Calculated properties

Compound; Functional; Remark; Result
a-InGaZnO4 containing one V_O; HISS + transition-state theory with r²SCAN prefactors; "a learned potential made the glass; not checked against measurements"; standard deviation over samples of the activation energy of the defect's diffusivity at charge +2, 100 to 400 °C 0.23 eV
amorphous indium germanium oxide (In:Ge = 5:1 in atomic ratio) with interstitial hydrogen; HSE06 + transition-state theory with r²SCAN prefactors; "a learned potential made the glass; the activation energy is too high, to judge by measurements on In-Ga-Zn oxides"; standard deviation over samples of the activation energy of the defect's diffusivity at charge +1, 100 to 400 °C 0.19 eV